Formula; Space group; System; Theory; Remark; Result
C; No. 227; S_C-S_C associate, charge -2, atom: S with 5 C at 1.79 to 1.94 Å and 1 S at 2.34 Å, part of the defect; r2SCAN ΔSCF; "such values missed their lab check, which had only other elements; one k-point can split like atoms by about 0.3 eV"; "S 2p core-level shift with respect to S_C in the +2 charge state -6.81 eV; S 2p BE shift due to initial-state effects, relative to the S-on-C defect at q = +2 -6.46 eV; core-hole screening contribution to the S 2p binding-energy shift with respect to substitutional S_C with charge +2 -0.35 eV"
Ge; -; S_Ge-B_Ge associate, at the measured lattice, charge +1, atom: S with 3 Ge at 2.43 Å and 1 B at 3.10 Å, part of the defect; PBEsol ΔSCF on r2SCAN geometries; "such values missed their lab check, which had only other elements; one k-point can split like atoms by about 0.3 eV; less sure, as charge may have moved towards the hole"; S 2p core-level shift with respect to S_Ge in the 0 charge state 0.48 eV
cubic SZn; -; Ge_Zn, charge 0, atom: S with 3 Zn at 2.31 to 2.32 Å and 1 Ge at 2.57 Å, 2.6 Å from the defect; HSE06 ΔSCF on r2SCAN geometries; such values missed their lab check, which had only other elements; S 2p XPS chemical shift relative to the defect-free host -0.41 eV
monoclinic HfO2; -; W_Hf-S_O associate, charge +2, on the O site with 3 Hf at 2.04 to 2.14 Å, atom: S with 1 W at 2.28 Å, 4 Hf at 2.43 to 3.21 Å and 7 O at 2.60 to 2.92 Å, part of the defect; PBEsol ΔSCF on r2SCAN geometries; such values missed their lab check, which had only other elements; S 2p core-level shift with respect to S_O in the 0 charge state 0.97 eV